First-principles data

formula & case & theory & remark & relaxed N-H bond length, charge 0 [Å] & harmonic ν(N-H) at charge state 0 [cm⁻¹] & anharmonic nitrogen-hydrogen stretching wavenumber, charge 0 [cm⁻¹] & harmonic N-D stretching-mode wavenumber in the 0 charge state [cm⁻¹] & anharmonic N-D LVM wavenumber, q = 0 [cm⁻¹] \\
\hline
regular Si-Si bond with added NH near the interface of SiO2 on relaxed Si0.25Ge0.75(001) & 0.7 Å deep in Si₀.₂₅Ge₀.₇₅, measured from interface 2 & r2SCAN & one site in one model; this method missed its lab check & 1.021 & 3419 & 3265 & 2499 & 2416 \\